First-principles data

At the DSH level, C20H8S2 in No. 14 (at 6 GPa) shows a calculated min. direct gap of 3.154 eV.
At the r2SCAN+rVV10 level, SnMoS4 in No. 10 shows a cell volume per atom of 21 A^3/atom.